SiIOCH(CH2N(CH3)2)(CH3) on a δ-Ni2Si(100) surface with an outermost Ni layer (Miller indices for b < a < c) by rev-vdW-DF2 → shortest adsorbate-to-substrate N–Ni bond distance 2.10 Å, shortest adsorbate-to-substrate Si–Ni bond distance 2.18 Å, nearest-neighbor distance from adsorbate Si to surface Si 2.91 Å, shortest adsorbate-to-substrate I–Ni bond distance 2.67 Å, longest carbon-carbon bond length in the adsorbate 1.54 Å, maximum C-N bond length within the adsorbate 1.50 Å
CH3CH2NHCH3 adsorbed on Ni(111) by rev-vdW-DF2 → shortest adsorbate-to-substrate N–Ni bond distance 2.06 Å, length of the C–C bond in the adsorbed state 1.52 Å, maximum C-N bond length within the adsorbate 1.49 Å